First-principles data

LDA predicts that orthorhombic ordered InBr0.5Cl0.5 [Pmmm] (3 + 3 superlattice) (remark: doubtful) has a mean electron mass of 0.25 electron masses.